First-principles data

When Zr3ON [R3c] is calculated with SCAN (remark: doubtful: it includes the strain energy of another functional's geometry), the E<sub>f</sub> is -2.0 eV/atom.
We ran r²SCAN on RuTa<sub>2</sub> [I4/mmm] and found that its lattice parameter a is 3.181 Å, its unit-cell parameter c is 9.761 Å, its mass density is 15.56 g cm⁻³, its mean distance to the closest neighbouring atom is 2.755 Å and its separation of the closest pair of atoms is 2.755 Å.
We ran LDA on Cs<sub>2</sub>K<sub>2</sub>Sb<sub>2</sub>Zn [R-3m] and found that its elastic constant C<sub>33</sub> is 38.07 GPa, its elastic constant C<sub>44</sub> is 4.61 GPa, its polycrystalline Poisson's ratio ν (Hill average) is 0.299, its longitudinal sound speed in the polycrystalline material is 2.636 km s⁻¹, its v<sub>t</sub> (polycrystal) is 1.412 km s⁻¹ and its elastic-constant Debye temperature T<sub>D</sub> is 134.6 K.
We ran HSE06 on the GaIn<sub>6</sub>Mg<sub>5</sub>(001) surface [Immm] (13.5 Å slab) (remark: doubtful: it includes the strain energy of another functional's geometry) and found that its γ<sub>surf</sub> is 0.6 J/m2.
When In2Ga2SSe3 [P3m1] is calculated with rVV10, the calculated energy gap between occupied and unoccupied states is 0.173 eV.
We ran r²SCAN+D3(BJ) on a substitutional platinum impurity at the magnesium site (Pt<sub>Mg</sub>) in MgO<sub>3</sub>Si perovskite (sublattice concentration 1/8) (remark: doubtful) and found that its calculated max. energy gap near E<sub>F</sub> is 1.994 eV. Measurements on undoped MgO3Si (enstatite, Pbca) find a band gap of 8.8 eV (300 K, normal-incidence specular reflectance).
We ran r²SCAN on the (11-20) surface of TiNb3CN3 [R3m] (7.7 Å film) and found that its DOS near E<sub>F</sub> (about ±0.2 eV) is 0.354 states/eV per atom.
We ran SevenNet-l3i5 (machine-learned potential) on a neutral Sb vacancy in Sc6Sb2P [P-62m] (27-atom cell, from the pure elements) and found that its energy of formation is 3.3 eV.
We ran HSE06 on a substitutional arsenic impurity at the oxygen site (As<sub>O</sub>) (site 1 of 3) in NaH<sub>3</sub>N<sub>2</sub>C<sub>2</sub>O<sub>3</sub> [P2<sub>1</sub>/m] (sublattice concentration 1/12) and found that its calculated max. energy gap near E<sub>F</sub> is 1.571 eV, its calculated energy gap between occupied and unoccupied states is 1.571 eV, its total magnetization of the cell is 1 Bohr magnetons and its largest atomic spin magnetic moment is 0.244 Bohr magnetons.
When the Cu<sub>2</sub>Sc<sub>2</sub>Zn<sub>3</sub>(100) surface [C2/m] (8.3 Å slab) is calculated with r²SCAN+D3(BJ), the γ<sub>surf</sub> is 1.8 J/m2.
We ran optB88-vdW on C<sub>5</sub>Mo<sub>4</sub>SiW<sub>2</sub> [P3m1] (remark: doubtful: it includes the strain energy of another functional's geometry) and found that its E<sub>f</sub> is -0.1 eV/atom.
We ran GGA-PBEsol on the GeLa<sub>2</sub>S<sub>5</sub>(100) surface [Pbam] (7.7 Å slab) and found that its ionization energy is 6.0 eV.